DFT results

H/Pd(111) with 15.3 H atoms nm⁻² adsorbed on the originally clean surface, reaction H(g) → H(surface), surface area of 0.79 nm² per cell | r²SCAN+rVV10 (remark: this method missed its lab check; its electronic state is in doubt; r2SCAN+rVV10's magnetism here may be an artefact) | avg. reaction energy, zero to current coverage: -2.90 eV
initially bare Ru(0001), after adsorbing 4.0 Br per nm², reaction HBr(g) → Br(surface) + 1/2 H2(g), 0.76 nm² cell | r²SCAN+rVV10 (remark: this method missed its lab check) | avg. reaction energy, zero to current coverage: -2.25 eV
α-Al$_2$O$_3$(0001) bearing 15.3 bridging OH groups per nm², after uptake of 1.5 HF per nm², reaction HF(g) → HF(surface, split or whole), surface area of 1.37 nm² per cell | HSE06//r²SCAN+rVV10 (remark: not checked against measurements; a rebuilt layer, which a real surface needn't reach) | avg. reaction energy, zero to current coverage: -1.20 eV | mean energy of reaction for raising the coverage from 0.7 per nm² to this value: -1.20 eV
initially bare AlN(10-10), after replacing 4.3 N per nm² by 3 F each, reaction N(surface) + 3 HF(g) → 3 F(surface) + NH3(g), surface area of 0.93 nm² per cell | RPBE//r²SCAN+rVV10 (remark: not checked against measurements; a rebuilt layer, which a real surface needn't reach) | avg. reaction energy, zero to current coverage: -4.84 eV | mean energy of reaction for raising the coverage from 3.2 per nm² to this value: -3.25 eV
NH$_2$/NH-terminated a-Si$_3$N$_4$ after NH$_2$ → Br exchange at 3.4 sites/nm² (rearranged structure), reaction NH2(surface) + 1/2 Br2(g) → Br(surface) + 1/2 N2(g) + H2(g), surface area of 1.16 nm² per cell | r²SCAN+rVV10 (remark: not checked against measurements; a rebuilt layer, which a real surface needn't reach; its edge-sharing tetrahedra may be unusually reactive; one patch of a glass that a learned potential made) | avg. reaction energy, zero to current coverage: 0.16 eV
wurtzite ZnO(10-10) slab with 17.9 hydrogen atoms adsorbed per square nanometer of its initially bare face, reaction 1/2 H2(g) → H(surface), surface area of 1.34 nm² per cell | rev-vdW-DF2//r²SCAN+rVV10 (remark: not checked against measurements; a rebuilt layer, which a real surface needn't reach) | avg. reaction energy, zero to current coverage: -0.14 eV | mean energy of reaction for raising the coverage from 11.9 per nm² to this value: 0.08 eV
initially bare m-ZrO$_2$(-111) after adsorption of 1.5 HBr/nm², reaction HBr(g) → HBr(surface, split or whole), surface area of 1.33 nm² per cell | RPA@PBEsol//r²SCAN+rVV10 (remark: not checked against measurements) | avg. reaction energy, zero to current coverage: -2.01 eV
initially bare Al(110), after adsorbing 17.8 F per nm², reaction 1/2 F2(g) → F(surface), 0.90 nm² cell | RPBE//r²SCAN+rVV10 (remark: r2SCAN+rVV10 missed its lab check; a rebuilt layer, which a real surface needn't reach) | avg. reaction energy, zero to current coverage: -4.23 eV | mean energy of reaction for raising the coverage from 13.3 per nm² to this value: -4.15 eV
O/Rh(100) with 7.0 O atoms nm⁻² adsorbed on the originally clean surface, reaction H2O(g) → O(surface) + H2(g), surface area of 1.15 nm² per cell | RPBE//r²SCAN+rVV10 (remark: r2SCAN+rVV10 missed its lab check) | avg. reaction energy, zero to current coverage: 0.77 eV
H-terminated Si(111) (one H per top Si atom) with 5.2 H per nm² replaced by Br, reaction H(surface) + 1/2 Br2(g) → Br(surface) + 1/2 H2(g), surface area of 1.15 nm² per cell | RPBE//r²SCAN+rVV10 (remark: r2SCAN+rVV10 missed its lab check on metals) | avg. reaction energy, zero to current coverage: -1.04 eV
Br/Cu(100) with 7.9 Br atoms nm⁻² adsorbed on the originally clean surface, reaction Br(g) → Br(surface), surface area of 1.01 nm² per cell | rev-vdW-DF2//r²SCAN+rVV10 (remark: r2SCAN+rVV10 missed its lab check) | avg. reaction energy, zero to current coverage: -3.07 eV
initially bare GaN(10-10), after replacing 2.0 N per nm² by 3 Cl each, reaction N(surface) + 3/2 Cl2(g) → 3 Cl(surface) + 1/2 N2(g), 0.99 nm² cell | r²SCAN+rVV10 (remark: not checked against measurements) | avg. reaction energy, zero to current coverage: -6.26 eV